Cu2GeO3 [No. 62] / r²SCAN / density 6.08 g/cm³ / energy above competing phases 105 meV/atom / cohesive energy 4.43 eV/atom
PbPdTi [No. 42] / r²SCAN / density 9.78 g/cm³ / energy above competing phases 40 meV/atom / cohesive energy 4.21 eV/atom
Pt3S4 [No. 65] / r²SCAN+rVV10 / density 8.88 g/cm³ / cohesive energy 4.70 eV/atom / states at Fermi level 0.509 per eV per atom
Se10Sn4Y9 [No. 12] / r²SCAN / density 5.70 g/cm³ / energy above competing phases 13 meV/atom / cohesive energy 5.05 eV/atom / states at Fermi level 0.22 per eV per atom
KPbSb [No. 62] / r²SCAN+rVV10 / density 5.77 g/cm³ / cohesive energy 2.68 eV/atom
Mg2NSb [No. 63] / r²SCAN / density 4.31 g/cm³ / energy above competing phases 151 meV/atom / cohesive energy 3.24 eV/atom / states at Fermi level 0.29 per eV per atom
alpha-GeS / r²SCAN+D4 / density 4.14 g/cm³ [lab value: density = 4.24 g/cm³ (orthorhombic)]
In2Se3 [No. 8] / r²SCAN+rVV10 / density 5.96 g/cm³ / energy above competing phases -20 meV/atom / cohesive energy 3.35 eV/atom [lab value: In2Se3 (phase not stated): density = 5.67 g/cm³ (300 K), cohesive energy = 3.05 eV per atom (heats of formation)]
N5Zr8 [No. 115] / r²SCAN / density 6.82 g/cm³ / energy above competing phases 31 meV/atom / cohesive energy 6.86 eV/atom / states at Fermi level 0.44 per eV per atom
B2MgO6Si [No. 148] / r²SCAN / density 3.45 g/cm³ / energy above competing phases 61 meV/atom / cohesive energy 6.36 eV/atom
LiSc2O3 [C2/m] / r²SCAN / density 3.84 g/cm³ / energy above competing phases 85 meV/atom / cohesive energy 6.18 eV/atom / states at Fermi level 0.18 per eV per atom
AlInNa2Sn4 [No. 9] / r²SCAN+rVV10 / density 4.83 g/cm³ / energy above competing phases 8 meV/atom / cohesive energy 2.99 eV/atom
Cs2GaInTe4 [No. 121] / r²SCAN+rVV10 / density 5.29 g/cm³ / energy above competing phases 19 meV/atom / cohesive energy 3.05 eV/atom
As5In7S3 [No. 8] / r²SCAN+rVV10 / density 5.09 g/cm³ / energy above competing phases 46 meV/atom / cohesive energy 3.32 eV/atom
HfRuSi [No. 189] / r²SCAN / density 10.98 g/cm³ / energy above competing phases 12 meV/atom / cohesive energy 6.76 eV/atom / states at Fermi level 0.38 per eV per atom
B4FeW4 [No. 12] / r²SCAN / density 14.90 g/cm³ / energy above competing phases 9 meV/atom / cohesive energy 7.18 eV/atom / states at Fermi level 0.39 per eV per atom